{"compound": "Si₀.₅Ge₀.₅(100)(2×1) with two H per dimer (one on each atom)", "system": "etch step (*GeH)(*Si)2Si(OH) + H2O(g) + H2O(g) → (*GeH)(*Si)Si(OH)2 + *SiH + H2O(g) (H2O breaking the Si-Si back bond, with a second H2O as the proton's relay), attack on the 2.36 Å bond of Si, initial distances to O, Si, Si and Ge of 1.66, 2.35, 2.36 and 2.47 Å respectively, 1.22 nm² slab cell", "method": "r2SCAN+rVV10", "remark": "one random arrangement of the alloy", "product Si-O bond length (new bond) [Å]": 1.65, "product Si-H bond length (new bond) [Å]": 1.49}
{"compound": "glassy InGaZnO₄", "system": "reaction Ga-O + CH3OH → Ga-OCH3 + H-O of one molecule with one Ga-O bond, single 1.84 Å bond picked for low TS energy, attacked Ga 4-fold coordinated by O, leaving O 3-fold coordinated by Ga with its other bonds at 114° and 152° to this one", "method": "PBE0-D3(BJ) on r2SCAN+rVV10 geometries", "remark": "a learned potential made the glass", "computed HOMO–LUMO gap at Γ of the initial molecule-free cell [eV]": 3.34, "computed cell bandgap at the Γ point with the molecule adjacent, prior to reaction [eV]": 3.47}
{"compound": "alpha-quartz GeO₂", "space_group": "#152", "system": "gadolinium-on-germanium substitution", "method": "DD-RSH-CAM", "remark": "this method missed its lab check on levels", "zero-phonon line (ZPL) for electron capture at q = 0 [eV]": 4.62, "Franck–Condon relaxation energy on electron trapping by the 0 charge state [eV]": 1.67, "average phonon energy ⟨ħω⟩ for electron trapping at a defect of charge 0 [meV]": 58, "Huang–Rhys factor S (lower bound, electron capture, q = 0)": 28.7, "classical electron capture barrier ΔE_b (initial charge 0) [eV]": 1.31, "photoluminescence peak energy for radiative recombination of a conduction-band electron with the defect in charge state 0 [eV]": 2.95}
{"compound": "TiAlN2", "space_group": "I41/amd", "system": "I migration by the interstitial mechanism, at rest I takes a site of N and pushes that atom out, at the highest saddle for diffusion within the (001) plane, I next to 4 N and 3 Al and 4 Ti, host N displaced off the lattice sites", "method": "r2SCAN meta-GGA", "energy quantum of the softest of the three localised iodine vibrations with the host held fixed [meV]": 23, "I LVM energy (middle of 3 modes, fixed host) [meV]": 31, "highest vibrational mode energy ħω of I (host atoms fixed) [meV]": 34}
{"compound": "rhombohedral FOY", "space_group": "#166", "system": "vanadium-on-yttrium substitution", "method": "r2SCAN meta-GGA", "distance between V and its nearest neighbor O in the -1 charge state [Å]": 2.10, "off-center distance of the V dopant, charge state -1 [Å]": 0.25, "distance between V and its nearest neighbor O in the -2 charge state [Å]": 2.07, "off-center distance of the V dopant, charge state -2 [Å]": 0.97, "distance between V and its nearest neighbor O in the -3 charge state [Å]": 2.06, "off-center distance of the V dopant, charge state -3 [Å]": 0.99}
{"compound": "amorphous indium gallium zinc oxide with an atomic ratio of In:Ga:Zn = 4:1:1", "system": "In atom (with a share of the trapped electrons; neighbours O at 2.10, 2.14 and 2.41 Å; nearest metal Zn at 2.80 Å; 1.52 Å from the defect) at an O vacancy (charge 0; the missing O was bonded to 3 In and 2 Zn; nearest metals In at 1.5 Å, In at 2.3 Å, In at 2.4 Å, Zn at 2.4 Å and Zn at 2.5 Å)", "method": "LAK on r2SCAN geometries", "remark": "such values missed their lab check, which had only other elements; a learned potential made the glass", "QCC C_Q for In-115 [MHz]": 421, "asymmetry parameter η of the electric field gradient tensor": 0.57}
{"compound": "gaseous BMe2(NH2)", "system": "name: aminodimethylborane", "method": "binary-encounter-Bethe (BEB) theory on G0W0 levels//ωB97X-D3(BJ)", "remark": "not checked against measurements", "100 eV total electron ionisation (EI) cross-section [Å²]": 10.9, "200 eV total electron ionisation (EI) cross-section [Å²]": 8.55, "500 eV total electron ionisation (EI) cross-section [Å²]": 4.98, "1000 eV total electron ionisation (EI) cross-section [Å²]": 3.01}
{"compound": "Al(N(CH₃)₂)I2(ads) on Al-terminated ZrAl₃(110) in the D0₂₃ structure", "method": "RPBE//rev-vdW-DF2", "remark": "the same calculation in rev-vdW-DF2 missed its lab check; some starts fell apart, so it may be short-lived", "energy of adsorption (negative = exothermic) [eV]": -1.51, "formation energy E_f with respect to solid aluminum and gaseous CH₄, NH₃, HI and H₂ [eV]": -1.31}
{"compound": "amorphous indium gallium zinc oxide with an atomic ratio of In:Ga:Zn = 2:1:3", "system": "O atom (bonded to 1 In, 2 Ga and 1 Zn; 3.32 Å from the defect) at two interstitial H from a split H2 (charge 0; as one H on metal and a hydroxyl; the metals nearest to either H are Zn at 1.7 Å, Zn at 1.8 Å, Zn at 2.2 Å, In at 2.6 Å and In at 2.8 Å)", "method": "HSE06 on r2SCAN geometries", "remark": "such values missed their lab check; a learned potential made the glass", "nuclear quadrupole coupling constant C_Q of ¹⁷O [MHz]": 3.64}
{"compound": "perovskite BaTiO₃ doped with La and K on the Ba site (1 and 1 per 8 formula units, respectively)", "system": "lowest-energy configuration found, zero stress, space group Cm, pseudocubic axes with a ≤ b ≤ c", "method": "GGA-PBEsol", "remark": "the same calculation in r2SCAN+rVV10 missed its lab check; the cell is polar, so this may be a frozen ferroelectric's response", "soft TO mode frequency for E ∥ a [1/cm]": 148, "soft-mode frequency along the b axis [1/cm]": 148, "soft phonon frequency for polarization along c [1/cm]": 75, "fractional soft-mode contribution to ε_ion along a": 0.18, "soft-mode share of the b-axis lattice permittivity": 0.18, "soft-mode share of the c-axis lattice permittivity": 0.19}
{"compound": "self-trapped holes (a peroxide at charge +2) in amorphous In-Zn oxide (In:Zn = 5:1)", "system": "VBM-site average", "method": "HSE06 hybrid DFT", "remark": "a learned potential made the glass; not checked against measurements, and a related check on crystals missed", "(0/+2) charge transition level below the CBM [eV]": 0.92, "(0/+2) charge transition level above the VBM [eV]": 0.99}
{"compound": "Ga on Al's site near the interface of amorphous Al2O3 on amorphous InGaZn4O7", "system": "1.0 Å into the amorphous Al2O3 from interface 2, at a site bonded to 5 O", "method": "TASK", "remark": "one site in one model; shallow levels aren't counted", "thermodynamically stable charge state for all Fermi levels in the gap of amorphous InGaZn₄O₇ [e]": 0.00}
{"compound": "a-SiO₂ with free OH at 1.4 per nm²", "system": "reaction Si(OiPr)4* + 4 H* (on O) → Si vacancy holding 4 H + Si(OiPr)4(g) at a top Si atom (originally bonded to 4 O), 1.45 nm² supercell", "method": "ωB97M-V//r2SCAN+rVV10", "remark": "not checked against measurements; a state may be metastable; another Si also takes a fifth neighbour, which the equation doesn't show; one patch of a glass that a learned potential made; the site is in a strained three-membered ring; the surface is metastable, as it has a lower form", "E_des of the etch product [eV]": 1.34}
{"compound": "MoN(0001)/w-Zn₀.₆₇Mg₀.₃₃O(0001)/MoN(0001) junction in short circuit with N termination of both electrodes", "system": "8 cation monolayers, alloy ordered with zigzag chains of the minor cation, misfit taken up by straining the NiAs-type MoN, atomically abrupt interfaces, no domain walls", "method": "PBEsol on r2SCAN+rVV10 geometries", "remark": "the same calculation in r2SCAN+rVV10 missed its lab check; an electrode reconstructed; carriers spilled into the film in r2SCAN+rVV10, so barriers and fields reflect a pinned band edge, not the interface; includes any change in the interface's bonding", "Δφ_Bn on switching P from pointing toward the electrode to pointing away from it [eV]": 0.52}
{"compound": "amorphous InZnO_x (In/Zn = 1/1)", "system": "O atom (bonded to 2 In and 2 Zn; 2.97 Å from the defect) at an O vacancy holding one H (charge +1; as H on metal; the missing O was bonded to 2 In and 2 Zn; nearest metals Zn at 1.9 Å, In at 2.1 Å, In at 2.2 Å, Zn at 2.3 Å and Zn at 3.0 Å)", "method": "r2SCAN meta-GGA", "remark": "such values missed their lab check; a learned potential made the glass", "nuclear quadrupole coupling constant C_Q of ¹⁷O [MHz]": -1.71, "asymmetry parameter η of the electric field gradient tensor": 0.61}
{"compound": "reaction Ni(dmap)* → Ni* + dmap* on Al-terminated NiAl(100)", "system": "dmap: 1-dimethylamino-2-propoxide", "method": "harmonic transition-state theory on rev-vdW-DF2", "remark": "this method missed its lab check on barriers", "log10(k_1/s⁻¹), forward step, T = 200 °C": 6.5, "log10(k_1/s⁻¹), forward step, T = 300 °C": 7.6, "log10(k_1/s⁻¹), forward step, T = 400 °C": 8.5, "log10 of the reverse rate constant in s⁻¹ at 300 °C, per site at unit coverages": 9.1}
{"compound": "AlN(0001) with H background coverage around the reaction site", "system": "reaction AlCH3(g) + NH2* → NH(AlH(CH3))* (insertion in a surface bond) at a surface Al atom, H on 3 of every 4 surface atoms, including a neighbouring Al, 1.00 nm² slab cell", "method": "RPBE//r2SCAN+rVV10", "remark": "not checked against measurements; the path was followed in a higher electronic state; the surface has already gained unpaired spins; the surface rearranged as it relaxed", "adsorption energy of the reactant before it reacts (negative values mean binding) [eV]": -1.51}
{"compound": "amorphous InGaO_x (In/Ga = 2/1)", "system": "In atom (bonded to 5 O at 2.08 to 2.46 Å), pristine, quenched model 4", "method": "HSE06 on r2SCAN geometries", "remark": "such values missed their lab check, which had only other elements; a learned potential made the glass", "QCC C_Q for In-115 [MHz]": -200}
{"compound": "the gas-phase dissociative ionization e⁻ + Zr(NH2)(NMe2) → Zr(NH2) + NMe2⁺ (rearranged) + 2 e⁻", "method": "r2SCAN-D4//ωB97X-D3(BJ)", "remark": "not checked against measurements; a ground state's spin is unsure", "thermochemical onset at 0 K [eV]": 9.77}
{"compound": "interstitial B at the coincidence interface of RuAl(110) with O-terminated α-quartz SiO₂(0001)", "system": "areal solute density 1/1.26 nm⁻², commensurate 10:6 surface cells, θ = 0°, ε(SiO₂) = 1.1%, -1%", "method": "GGA-PBEsol", "remark": "the same calculation in r2SCAN missed its lab check; an idealized interface, with no sites tried inside the SiO2; the partner has distorted; the fracture surfaces are metastable; a lower, rearranged form isn't counted; the interface was relaxed in a higher electronic state; on the faces it's nearly two separate defects; the conductor would break within itself first; the bare oxygen-rich face may have a lower form", "Rice-Wang change in work of separation per solute atom, solute on the RuAl fracture surface (negative if embrittling) [eV]": -0.55}
{"compound": "HfO₄Si", "space_group": "#141", "system": "lanthanum-on-hafnium substitution, μ_tot(q = +1) = 2 μB, μ_tot(q = 0) = 1 μB", "method": "r2SCAN meta-GGA", "remark": "less sure for a partly filled level; one charge would lose its carrier to a band; depends on the cell's size; such values missed their lab check", "FWHM at 0 K of the luminescence from electron capture by a centre of charge +1 [eV]": 0.41}
{"compound": "gas-phase dissociative electron attachment e⁻ + WO2(OtBu)2 → WO(OtBu)2⁻ + O", "method": "ωB97M-V//ωB97X-D3(BJ)", "remark": "not checked against measurements", "thermochemical onset at 0 K [eV]": 6.33}
{"compound": "β-Ga2O3", "space_group": "C2/m", "system": "Li on Ga's site next to Zr on Ga's site, charge 0, spin 1/2, on the Ga site with 4 O at a mean 1.84 Å and the Ga site with 6 O at a mean 2.00 Å, about C1 symmetry, nucleus: Ga with 4 O at 1.81 to 1.89 Å, 1.89 Å from the atom with the most spin", "method": "r2SCAN on HSE06 geometries", "e²qQ/h for ⁶⁹Ga [MHz]": -22.2, "local spin population from Voronoi analysis [electrons]": -0.006}
{"compound": "product complex for the gas-phase protonolysis reaction Nb(CH₃O)₅ + HI → Nb(CH₃O)₄I + CH₃OH", "system": "calculated as a singlet", "method": "r2SCAN-D4//ωB97X-D3(BJ)", "remark": "not checked against measurements", "H − H(separated reactants) at 298 K [kJ/mol]": -92.8}
{"compound": "ZrSiO4", "space_group": "I41/amd", "system": "vacancy of O next to interstitial H, charge -3, C1 symmetry", "method": "RPBE at r2SCAN's lattice", "hydrogen–silicon bond distance in the defect center [Å]": 1.764}
{"compound": "amorphous In-Ga-Zn oxide (In:Ga:Zn = 1:1:4)", "system": "Ga atom (bonded to 4 O at 1.83 to 1.88 Å) (the lower in coupling of 2 such), defect-free, quenched sample 5", "method": "r2SCAN meta-GGA", "remark": "such values missed their lab check; a learned potential made the glass", "C_Q (e²qQ/h) of ⁷¹Ga [MHz]": 12.1, "asymmetry parameter η of the electric field gradient tensor": 0.89}
{"compound": "glassy SnO₂", "system": "one Ar atom, guest in the most stable position of one cell, its centre 1.42 Å from the nearest atom of the empty glass, nearest guest–host pair Ar–O at 2.47 Å", "method": "r2SCAN+rVV10", "remark": "not checked against measurements; a learned potential made the glass; bonds of the glass change", "insertion energy (from the gas phase, negative when bound) [eV]": 1.86, "solution-energy zero-point correction ΔE_ZPE [eV]": 0.04}
{"compound": "NbB2", "space_group": "P6/mmm", "system": "Pd migration by the vacancy mechanism, on Nb's site, paired with a vacancy of Nb", "method": "r2SCAN meta-GGA", "Bader charge on Pd in the most stable configuration [e]": -0.05, "μ(Pd) in the lowest-energy state [μ_B]": 0, "defect-induced volume change upon relaxation, lowest-energy state [Å3]": -2.1, "minimum Pd-B distance in the ground state [Å]": 2.14}
{"compound": "amorphous In-Ga-Zn oxide (In:Ga:Zn = 3:2:1)", "system": "Zn atom (bonded to 4 O; 3.53 Å from the defect) at interstitial H (charge -1; as a hydroxyl; nearest metals Ga at 2.3 Å, In at 2.5 Å, Ga at 2.5 Å, In at 2.6 Å and In at 2.9 Å)", "method": "LAK on r2SCAN geometries", "remark": "such values missed their lab check; a learned potential made the glass; metals trap two of the electrons, and in HSE06 such forms are almost never as stable as charge +1; includes a lasting rearrangement of the glass", "⁶⁷Zn C_Q [MHz]": -23.6}
{"compound": "the reaction Ru(PhEt)(chd)* → Ru(cyclo[CH2CHCHCHCHCH])(PhEt)* + H* on Ru(0001) precovered with 7.5 CO per nm²", "system": "1.59 nm² cell, PhEt: ethylbenzene, chd: 1,3-cyclohexadiene", "method": "harmonic transition-state theory on optB88-vdW//rev-vdW-DF2", "remark": "the same calculation in rev-vdW-DF2 missed its lab check on clean surfaces' barriers; may be too fast, as any rise to the separated fragments isn't counted", "log10(k_1/s⁻¹), forward step, T = 200 °C": 9.5, "log10(k_1/s⁻¹), forward step, T = 300 °C": 10.1, "log10(k_1/s⁻¹), forward step, T = 400 °C": 10.6}
{"compound": "gas-phase reaction MoO2(acac)2 + Si(NH2)3 → MoO(acac)2 + Si(O)(NH2)3", "system": "second reactant: a molecular model of a K centre, which is a threefold Si with an unpaired electron; surface modeled: silicon nitride; acac: acetylacetonate", "method": "ωB97X-D3(BJ)", "Mo–O interatomic distance for the bond that reacts in the first reactant [Å]": 1.67, "BO_Mayer(Mo–O) of the reacting bond in reactant 1": 2.04, "Hirshfeld charge of Mo in the first reactant [e]": 0.93}
{"compound": "monoclinic ZrO2", "space_group": "P21/c", "system": "Cl on O's site next to Nb on Zr's site, charge 0, spin 1, on the O site with 3 Zr at a mean 2.09 Å, about C1 symmetry, nucleus: O with 2 Zr at 2.04 to 2.08 Å and 1 Nb at 2.16 Å, 2.16 Å from the atom with the most spin", "method": "DD-PBE0 on HSE06 geometries", "¹⁷O isotropic hyperfine coupling constant [MHz]": 2.33, "anisotropic part b of the ¹⁷O hyperfine interaction (A∥ = a_iso + 2b) [MHz]": -1.38, "¹⁷O quadrupole coupling constant [MHz]": -1.89, "local spin population from Voronoi analysis [electrons]": 0.058}